Computed values

We ran r2SCAN+rVV10 with HSE06 band edges on an orthorhombic WP₂(021)/trigonal Ge₂As₂Te₅(0001) stack (remark: this method failed a lab check: a barrier's change between two metals on one substrate) and found that its n-type SBH is 0.23 eV and its p-type SBH is 0.22 eV.

We ran r2SCAN with HSE06 band edges on ZnS(110) with a TiGe₂ overlayer (remark: this method failed a lab check: a barrier's change between two contacts on one III–V crystal; this method failed a lab check: a barrier's change between two nitrides or other such compounds on Si or Ge) and found that its n-type SBH is 1.31 eV and its p-type SBH is 2.05 eV.

We ran r2SCAN+rVV10 with HSE06 band edges on a TaN(101̄0) (P6̄m2)/orthorhombic BaSiO₃(001) stack (remark: this method failed a lab check: a barrier's change between two metals on one substrate) and found that its n-type SBH is 2.48 eV and its p-type SBH is 3.98 eV.

When a cubic ThTe(100)/orthorhombic CoAsS(010) stack is calculated with r2SCAN+rVV10 with HSE06 band edges (remark: this method failed a lab check: a barrier's change between two metals on one substrate), the n-type SBH is 0.55 eV and the p-type SBH is 1.23 eV.

When IrSi on CdTe(001) is calculated with r2SCAN with HSE06 band edges (remark: this method failed a lab check: a barrier's change between two contacts on one III–V crystal; this method failed a lab check: a barrier's change between two nitrides or other such compounds on Si or Ge), the n-type SBH is 0.21 eV and the p-type SBH is 1.03 eV.

When the WO₃(010)–Ir(111) interface is calculated with r2SCAN+rVV10 with HSE06 band edges, the n-type SBH is 0.10 eV.

When HfPt3 on β-Ga2O3(100) is calculated with r2SCAN with HSE06 band edges (remark: this method failed its lab check), the n-type SBH is 0.85 eV and the p-type SBH is 3.34 eV.

When InGaP₂(001) with a Zr₅Si₃ overlayer is calculated with r2SCAN with HSE06 band edges (remark: this method failed a lab check: a barrier's change between two contacts on one III–V crystal; this method failed a lab check: a barrier's change between two nitrides or other such compounds on Si or Ge), the n-type SBH is 0.79 eV and the p-type SBH is 0.94 eV.

When CdS(0001̄) with an YCu₂ overlayer is calculated with r2SCAN with HSE06 band edges (remark: this method failed its lab check), the n-type SBH is 0.33 eV and the p-type SBH is 1.83 eV.

We ran r2SCAN with HSE06 band edges on β-Ga₂O₃(001) with a PdSn₄ overlayer (remark: this method failed its lab check) and found that its n-type SBH is 1.11 eV and its p-type SBH is 3.08 eV.

We ran r2SCAN with HSE06 band edges on ZnO(0001) with a Pd overlayer (remark: this method failed its lab check) and found that its n-type SBH is 0.59 eV and its p-type SBH is 1.91 eV. In the lab, Pd on ZnO shows a Schottky barrier for electrons of 0.68 eV ((000-1) face, O-polar, ideality factor 1.2, C-V).

When a cubic Au(100)/monoclinic HfO₂(111̄) stack is calculated with r2SCAN+rVV10 with HSE06 band edges (remark: this method failed a lab check: a barrier's change between two metals on one substrate), the n-type SBH is 2.45 eV and the p-type SBH is 3.22 eV. As measured, Au on HfO2 has a Schottky barrier for electrons of 3.7 eV (film, internal photoemission).